First-principles data

With HSE06 hybrid DFT, we obtain for Sc$_2$AgLiTe$_4$ (space group I$\bar{4}$, #82) a calculated smallest direct gap of 2.672 eV.